Calculations on ordered EuGa₀.₅Al₁.₅ [R3̄m] with WC yield a largest single-site spin moment (m_max) of 7.086 μ_B.

With DFT-PBEsol, we obtain for ordered Cd₀.₅Hg₀.₅Te [P4̄m2] (+1% (100) biaxial strain) an average volume per atom of 34.8 A^3/atom.